compound	space group	functional	remark	E$_{mix}$ (ref. CuS$_2$ and CuSe$_2$, both Pnnm) [meV per atom]
CuSeS	Pmn2$_1$, orthorhombic	PBE+D3(BJ)	doubtful: it includes the strain energy of another functional's geometry	13.80